Computed values

ωB97X-D3(BJ) gives gaseous EtCpH⁺ (doublet, cation of: 1-ethylcyclopentadiene) a CH₃ group Hirshfeld spin population of 0.01, a lowest CH₂ group spin population (Hirshfeld) of 0.04, a maximum Hirshfeld spin on an individual CH₂ fragment of 0.08, a Hirshfeld atomic spin population of the C with no bonded H neighbors of 0.28, a lowest CH group spin population (Hirshfeld) of 0.06 and a maximum Hirshfeld spin on an individual CH fragment of 0.39.